Simulation summary

With r2SCAN, we obtain for YGaTeO6 (P-31c) an electronic permittivity of 3.63, an ionic permittivity of 8.76, a refractive index of 1.91, a birefringence of 0.077, a reflectance below the gap of 0.097 and an electronic polarisability of 12.3 Å³ per formula unit.